Relaxed structures from a DFT study of Sb on Se's site in free-standing monolayer 1T-ZrSe2

They can include metastable forms and reference structures, such as a clean host or a free molecule. Learned potentials proposed many of the starting structures, and made any amorphous part.

A slab (SbSe127Zr64, charge -1), relaxed in r2SCAN+rVV10:
192
Lattice="30.3431 0 0 -15.1715 26.2779 0 0 0 19" pbc="T T F"
Se 9.471 1.092 7.717
Se 13.273 1.089 7.694
Se 17.075 1.086 7.699
Se 20.875 1.085 7.728
Se 7.573 4.375 7.734
Se 11.371 4.376 7.698
Se 15.172 4.374 7.682
Se 18.973 4.371 7.695
Se 22.771 4.368 7.73
Se 5.674 7.665 7.749
Se 9.468 7.664 7.709
Se 13.268 7.664 7.681
Se 17.071 7.661 7.673
Se 20.873 7.658 7.69
Se 24.671 7.659 7.731
Se -3.777 10.942 7.729
Se 18.969 10.949 7.674
Se 22.77 10.946 7.696
Se 7.574 10.951 7.728
Se 11.367 10.953 7.697
Se 15.167 10.952 7.677
Se -5.678 14.232 7.701
Se -1.888 14.229 7.725
Se 1.899 14.23 7.739
Se 5.683 14.234 7.736
Se 9.472 14.24 7.72
Se 13.267 14.242 7.697
Se 17.065 14.24 7.682
Se 20.866 14.237 7.684
Se -7.582 17.523 7.696
Se -3.786 17.517 7.706
Se 0.006 17.515 7.72
Se 3.795 17.517 7.733
Se 7.582 17.523 7.736
Se 11.371 17.528 7.728
Se 15.165 17.531 7.71
Se 18.963 17.527 7.7
Se -9.485 20.814 7.718
Se -5.69 20.805 7.706
Se -1.892 20.8 7.706
Se 1.902 20.799 7.72
Se 5.694 20.803 7.738
Se 13.268 20.816 7.749
Se 17.065 20.817 7.736
Se -7.594 24.093 7.729
Se -3.795 24.087 7.705
Se 0.005 24.083 7.704
Se 3.801 24.083 7.723
Se 1.883 1.102 7.85
Se 5.669 1.09 7.765
Se 24.672 1.083 7.777
Se 3.769 4.372 7.796
Se 26.574 4.366 7.793
Se -1.878 7.655 7.777
Se 1.881 7.657 7.785
Se 0.005 10.943 7.757
Se 3.784 10.946 7.751
Se 9.481 20.813 7.751
Se -11.384 24.108 7.766
Se 7.594 24.087 7.755
Se 11.378 24.104 7.785
Se 15.167 24.113 7.796
Se 28.455 1.1 7.855
Se -0.001 4.37 7.854
Zr 15.172 6.568 9.237
Zr 18.969 6.566 9.245
Zr 13.273 9.854 9.246
Zr 17.07 9.853 9.234
Zr 20.866 9.852 9.246
Zr 15.171 13.141 9.247
Zr 18.966 13.14 9.238
Zr 7.578 0.006 9.305
Zr 11.375 0.003 9.269
Zr 15.172 0.002 9.262
Zr 18.969 0.002 9.282
Zr 22.765 0.005 9.323
Zr 5.658 3.283 9.322
Zr 9.465 3.284 9.28
Zr 13.27 3.285 9.251
Zr 17.073 3.285 9.252
Zr 20.877 3.283 9.281
Zr 24.683 3.285 9.324
Zr -3.777 6.543 9.325
Zr 3.778 6.543 9.336
Zr 7.577 6.564 9.29
Zr 11.375 6.566 9.255
Zr 22.766 6.565 9.274
Zr -5.68 9.84 9.282
Zr -1.898 9.845 9.325
Zr 1.898 9.844 9.336
Zr 5.68 9.84 9.309
Zr 9.476 9.852 9.274
Zr -7.583 13.135 9.254
Zr -3.793 13.134 9.284
Zr 0 13.132 9.306
Zr 3.793 13.134 9.311
Zr 7.583 13.135 9.293
Zr 11.376 13.14 9.266
Zr -9.485 16.428 9.254
Zr -5.691 16.423 9.264
Zr -1.897 16.421 9.281
Zr 1.897 16.421 9.297
Zr 5.691 16.423 9.303
Zr 9.485 16.428 9.293
Zr 13.274 16.43 9.274
Zr 17.069 16.429 9.257
Zr -11.386 19.723 9.282
Zr -7.591 19.71 9.271
Zr -3.795 19.709 9.269
Zr 0 19.709 9.281
Zr 3.795 19.71 9.296
Zr 7.591 19.71 9.311
Zr 11.387 19.724 9.309
Zr 15.171 19.719 9.291
Zr -13.29 23.02 9.323
Zr -9.491 22.997 9.306
Zr -5.695 22.997 9.275
Zr -1.899 22.995 9.268
Zr 1.898 22.995 9.28
Zr 5.696 22.996 9.305
Zr 9.492 22.997 9.335
Zr 13.29 23.021 9.336
Zr 3.785 0.005 9.376
Zr 26.558 0.006 9.39
Zr 0 6.561 9.39
Zr 0 0.035 9.452
Zr -1.868 3.268 9.452
Zr 1.866 3.268 9.451
Se 11.392 2.191 10.83
Se 15.172 2.195 10.819
Se 18.951 2.196 10.835
Se 9.497 5.478 10.841
Se 13.283 5.478 10.813
Se 17.065 5.48 10.81
Se 20.848 5.484 10.833
Se 11.39 8.758 10.823
Se 15.176 8.759 10.803
Se 18.959 8.762 10.806
Se 22.743 8.765 10.834
Se 9.493 12.041 10.843
Se 13.283 12.039 10.817
Se 17.07 12.04 10.804
Se 20.854 12.044 10.811
Se -5.702 12.052 10.837
Se -7.59 15.326 10.821
Se -3.8 15.335 10.841
Se 11.386 15.321 10.844
Se 15.178 15.319 10.824
Se 18.965 15.32 10.815
Se -9.477 18.601 10.832
Se -5.688 18.61 10.832
Se -1.901 18.617 10.841
Se 17.073 18.599 10.843
Se -7.571 21.886 10.848
Se -3.788 21.896 10.835
Se -0.005 21.901 10.84
Se -5.671 25.177 10.847
Se -1.893 25.184 10.831
Se 1.888 25.187 10.839
Se 3.856 2.173 10.949
Se 7.613 2.188 10.868
Se 22.73 2.195 10.875
Se 5.71 5.48 10.886
Se 24.631 5.487 10.878
Se -3.811 8.78 10.876
Se -0.004 8.795 10.914
Se 3.805 8.775 10.893
Se 7.601 8.759 10.857
Se 5.697 12.049 10.869
Se -1.906 12.062 10.87
Se 1.896 12.06 10.883
Se -0.006 15.339 10.86
Se 3.792 15.335 10.868
Se 7.59 15.326 10.86
Se 1.89 18.618 10.856
Se 5.683 18.612 10.868
Se 9.481 18.604 10.868
Se 13.282 18.601 10.858
Se -11.364 21.876 10.869
Se 3.781 21.899 10.858
Se 7.571 21.89 10.882
Se 11.37 21.88 10.893
Se 15.177 21.878 10.887
Se -13.229 25.138 10.949
Se -9.447 25.163 10.892
Se 5.669 25.183 10.868
Se 9.448 25.169 10.914
Se 26.488 2.179 10.955
Se -1.918 5.534 10.955
Se 1.913 5.531 10.958
Se 13.234 25.14 10.959
Sb 0 2.19 11.327
